Calculated properties

NH4Sb(PO4)F·H2O (P-1) was studied in r2SCAN+rVV10, where its effective mass of holes at 22° to the a-axis equals 0.82 m₀ and its hole effective mass at 22° from the b axis equals 0.91 m₀.
YHfZn4 (Pmmm) was studied in r²SCAN, where its electron occupation of the 4d subshell per yttrium atom equals 2.7, its barycentre of the filled part of the Y 4d band referenced to the Fermi energy equals -2.01 eV, its electron occupation of the 5d subshell per hafnium atom equals 3.6, its barycentre of the filled part of the Hf 5d band referenced to the Fermi energy equals -1.81 eV, its electron occupation of the 3d subshell per zinc atom equals 9.9 and its barycentre of the filled part of the Zn 3d band referenced to the Fermi energy equals -7.27 eV.
Cs2PaSI5 (I4mm) was studied in r2SCAN+rVV10, where its electron occupation of the 5p subshell per cesium atom equals 6.0, its Cs 5p-band center vs. VBM (occupied states) equals -7.54 eV, its electron occupation of the 6d subshell per protactinium atom equals 2.9, its electron occupation of the 5f subshell per protactinium atom equals 1.7, its Pa 5f-band center vs. VBM (occupied states) equals -0.84 eV and its electron occupation of the 3p subshell per sulfur atom equals 4.4.
Within r²SCAN, Ba2Pd4Ge3Sb (P-4m2) is found to have a ρλ along the worst axis of 53.9 ×10⁻¹⁶ Ω m².
Within r²SCAN, PtCuZn4 (C2/m) is found to have a σ_abs/V for a small spherical nanoparticle in water at λ = 400–700 nm of 20 μm²/μm³ and a σ_abs/V for a small spherical nanoparticle in water at λ = 700–1350 nm of 2.3 μm²/μm³.
Within r²SCAN, ScTiS (P4/nmm) is found to have an enthalpy of formation of -1.36 eV atom⁻¹.
SrLaPt10 (Pmmm) was studied in r²SCAN, where its spectral reflectance R(λ) at 450 nm equals 58 %, its spectral reflectance R(λ) at 550 nm equals 65 %, its spectral reflectance R(λ) at 633 nm equals 64 % and its spectral reflectance R(λ) at 650 nm equals 63 %.
Ba2MgPt4Zn3 (P-4m2) was studied in r²SCAN, where its intraband plasma frequency equals 3.81 eV, its root-mean-square Fermi velocity equals 6.04 ×10⁵ m/s, its ρλ equals 23.2 ×10⁻¹⁶ Ω m², its lowest plasma frequency ωp equals 3.12 eV, its maximum Drude plasma frequency equals 4.11 eV and its ρ0λ along the best axis equals 20.3 ×10⁻¹⁶ Ω m².
Ba5Bi3F (I4/mcm) was studied in r2SCAN+rVV10, where its mean Bader atomic volume of barium equals 31.4 Å³, its mean Bader atomic volume of bismuth equals 59.7 Å³ and its mean Bader atomic volume of fluorine equals 16.5 Å³.
Within r²SCAN, Sr2MgGeN (P4/mmm) is found to have a wavelength of the dip in reflectivity of 600 nm and a reflectivity at the bottom of the spectral dip of 30 %.
Within r2SCAN+rVV10, CsGdSiS4 (P212121) is found to have a ratio of bulk to shear moduli (K/G) of 1.86, a P-wave velocity VP of 3.44 km/s, a vt of 1.93 km/s, an average sound speed v_avg of 2.15 km/s, a ΘD of 214 K and a κ_min of 0.45 W m-1 K-1.
Within r2SCAN+rVV10, Mn2Ga2S5 (P-3m1) is found to have an electron occupation of the 3d subshell per manganese atom of 5.3, a Mn 3d-band center vs. VBM (occupied states) of -2.83 eV, an electron occupation of the 4s subshell per gallium atom of 1.0, a Ga 4s-band center vs. VBM (occupied states) of -9.07 eV, an electron occupation of the 4p subshell per gallium atom of 1.7 and an electron occupation of the 3p subshell per sulfur atom of 4.8.